DFT results

Calculations on the recoil ejection of HfF from the surface of reconstructed clean monoclinic HfO<sub>2</sub>(001) in which each replaced O then gave way to 2 F, at 5.7 per nm² (kick along the outward normal to the group HfF as a whole, which has 3 Hf-O and 3 Hf-F bonds to the surface and whose Hf lies 1.69 Å below the highest atom, 1.06 nm² cell at 0 K) with r2SCAN yield a mean d_Hf-O to the surface prior to the kick of 2.23 angstrom, a mean d_Hf-F to the surface prior to the kick of 2.07 angstrom, a Hf-F bond length within the group before the kick of 1.89 angstrom, a Q<sub>Bader</sub>(group) before recoil of 2.07 e, a Bader charge on the kicked Hf atom before the kick of 2.74 e and an avg. Bader charge (bonded F neighbors, pre-kick) of -0.73 e.